Compound; System; Functional; Remark; Result
*H₂O + *Cl → *HCl + *OH on the mixed Si/Ti-terminated Ti₅Si₃(0001) surface; -; harmonic transition-state theory on optB88-vdW//rev-vdW-DF2; "the same calculation in rev-vdW-DF2 missed its lab check on barriers; the program warned about an electronic state"; "log₁₀(k1/s⁻¹), forward step, per site with θ = 1 for each adsorbed reactant, T = 200 °C 0.9; log₁₀(k1/s⁻¹), forward step, per site with θ = 1 for each adsorbed reactant, T = 300 °C 3.0; log₁₀(k1/s⁻¹), forward step, per site with θ = 1 for each adsorbed reactant, T = 400 °C 4.4; log10 of the reverse rate constant in s⁻¹ at 300 °C, per site at unit coverages 9.2"
cleavage of iodine from surface-bound SiIOH, with SiOH and I both staying adsorbed, on Mo₅Si₃(110) terminated by silicon; -; harmonic transition-state theory on r2SCAN+rVV10//rev-vdW-DF2; the same calculation in rev-vdW-DF2 missed its lab check on barriers; "log10(kf/s⁻¹) at 200 °C 9.2; log10(kf/s⁻¹) at 300 °C 9.8; log10(kf/s⁻¹) at 400 °C 10.2; log10 of the reverse rate constant in s⁻¹ at 300 °C, per site at unit coverages 3.9"
reaction Mo(CH2CHCH2)Cp(CO)2* + O* → Mo(CH2CHCH2)Cp(CO)* + CO2* on Mo(110) precovered with 4.6 O per nm²; simulation cell of 1.75 nm² in the surface plane; harmonic transition-state theory on optB88-vdW//rev-vdW-DF2; "the same calculation in rev-vdW-DF2 missed its lab check on clean surfaces' barriers; the barrier may be too high, as the path starts above the reactants' lowest state; may be too fast, as any rise to the separated fragments isn't counted"; "log₁₀(k1/s⁻¹), forward step, per site with θ = 1 for each adsorbed reactant, T = 200 °C -14.9; log₁₀(k1/s⁻¹), forward step, per site with θ = 1 for each adsorbed reactant, T = 300 °C -10.0; log₁₀(k1/s⁻¹), forward step, per site with θ = 1 for each adsorbed reactant, T = 400 °C -6.6"
dissociation of adsorbed Ni(C₂H₅)Cl into adsorbed NiCl and C₂H₅ on the Al-terminated Ni₂Al₃(101̄1) surface; -; harmonic transition-state theory on RPBE//rev-vdW-DF2; -; "log10(kf/s⁻¹) at 200 °C 6.1; log10(kf/s⁻¹) at 300 °C 7.2; log10(kf/s⁻¹) at 400 °C 8.0; log10 of the reverse rate constant in s⁻¹ at 300 °C, per site at unit coverages 3.3"
surface reaction CH₃OH(ads) → CH₂OH(ads) + H(ads) on ScSi(010) with mixed Sc/Si termination (c < a < b); -; harmonic transition-state theory on optB88-vdW//rev-vdW-DF2; the same calculation in rev-vdW-DF2 missed its lab check on barriers; "log10(kf/s⁻¹) at 200 °C 1.3; log10(kf/s⁻¹) at 300 °C 3.1; log10(kf/s⁻¹) at 400 °C 4.4; log10 of the reverse rate constant in s⁻¹ at 300 °C, per site at unit coverages 1.2; log₁₀ of the surface reaction probability per collision from the gas phase at 300 °C -4.5"
Ru(0001) surface step CH₃CH(CH₃)OH(a) → CH₃CH(CH₂)OH(a) + H(a) (1.9 MeCp/nm² preadsorbed); simulation cell of 1.59 nm² in the surface plane; harmonic transition-state theory on r2SCAN+rVV10//rev-vdW-DF2; "the same calculation in rev-vdW-DF2 missed its lab check on clean surfaces' barriers; may be too fast, as any rise to the separated fragments isn't counted"; "log10(kf/s⁻¹) at 200 °C 5.9; log10(kf/s⁻¹) at 300 °C 7.0; log10(kf/s⁻¹) at 400 °C 7.8"
on Ir(100), the step Ir(cyclo-CCH₂CH₂CHCHCH₂CH₂CH)(a) → Ir(a) + cyclo-CCH₂CH₂CHCHCH₂CH₂CH(a); -; harmonic transition-state theory on optB88-vdW//rev-vdW-DF2; "the same calculation in rev-vdW-DF2 missed its lab check on barriers; a much lower path may exist; an earlier saddle may be higher; further bonds break past the saddle"; "log10(kf/s⁻¹) at 200 °C 1.0; log10(kf/s⁻¹) at 300 °C 3.1; log10(kf/s⁻¹) at 400 °C 4.6; log10 of the reverse rate constant in s⁻¹ at 300 °C, per site at unit coverages 6.6"
Hf(NH₃)Cl* dissociation into HfCl* and NH₃* on the Hf/N-terminated HfN(100) surface; -; harmonic transition-state theory on r2SCAN+rVV10//rev-vdW-DF2; "the same calculation in rev-vdW-DF2 missed its lab check on barriers; the saddle is mainly another motion than the bond's breaking"; "log10(kf/s⁻¹) at 200 °C 4.8; log10(kf/s⁻¹) at 300 °C 6.1; log10(kf/s⁻¹) at 400 °C 7.1; log10 of the reverse rate constant in s⁻¹ at 300 °C, per site at unit coverages 7.4"
CH₃CH₂CH₂* → CH₃CHCH₂* + H* on Co/Si-terminated CoSi₂(110); -; harmonic transition-state theory on RPBE//rev-vdW-DF2; -; "log10(kf/s⁻¹) at 200 °C 5.8; log10(kf/s⁻¹) at 300 °C 7.0; log10(kf/s⁻¹) at 400 °C 8.0; log10 of the reverse rate constant in s⁻¹ at 300 °C, per site at unit coverages 6.5"
reaction Me-amd* → CH3NC(CH3)NCH2* + H* on Ni/Si-terminated NiSi(010) (axes b < a < c); Me-amd: N,N'-dimethylacetamidinate; harmonic transition-state theory on rev-vdW-DF2; "this method missed its lab check on barriers; the barrier may be too low, as DFT didn't follow the whole path"; "log10(kf/s⁻¹) at 200 °C 1.9; log10(kf/s⁻¹) at 300 °C 3.7; log10(kf/s⁻¹) at 400 °C 5.0; log10 of the reverse rate constant in s⁻¹ at 300 °C, per site at unit coverages 0.1"
HfF(ads) + H(ads) → Hf(ads) + HF(ads) on Si-terminated HfSi(210) (axes b < c < a); -; harmonic transition-state theory on r2SCAN+rVV10//rev-vdW-DF2; "the same calculation in rev-vdW-DF2 missed its lab check on barriers; a lower minimum lies just before the saddle"; "log₁₀(k1/s⁻¹), forward step, per site with θ = 1 for each adsorbed reactant, T = 200 °C -17.0; log₁₀(k1/s⁻¹), forward step, per site with θ = 1 for each adsorbed reactant, T = 300 °C -11.8; log₁₀(k1/s⁻¹), forward step, per site with θ = 1 for each adsorbed reactant, T = 400 °C -8.1"
the reaction RhCp(CO)2* → Rh(cyclo[CCHCHCHCH])(CO)2* + H* on Rh(211) precovered with 7.9 O per nm²; 1.78 nm² cell; harmonic transition-state theory on rev-vdW-DF2; "this method missed its lab check on clean surfaces' barriers; the layer rearranges into a higher form than its reference, and a lower one may exist; an adsorbate's ring lies on the surface, and has nearly left its metal; may be too fast, as any rise to the separated fragments isn't counted"; "log10(kf/s⁻¹) at 200 °C 5.4; log10(kf/s⁻¹) at 300 °C 6.8; log10(kf/s⁻¹) at 400 °C 7.8"